We ran r²SCAN+rVV10 on Yb3SnO in Pm-3m and found that its bulk modulus is 73 GPa. When Cs6OBr4 in R-3c is calculated with revTPSS, the calculated band gap is 2.26 eV. We ran PW91 on C40 tantalum disilicide (remark: doubtful: it includes the strain energy of another functional's geometry) and found that its energy of formation is -0.42 eV per atom. Measurements on it find a formation enthalpy of -116.8 kJ/mol. We ran GW (G₀W₀@PBEsol) on 4H-carborundum (at 5 GPa) and found that its calculated smallest direct gap is 4.291 eV. When SiC (3C, F-43m) at ambient pressure is measured, the smallest direct gap is 6.0 eV (298 K).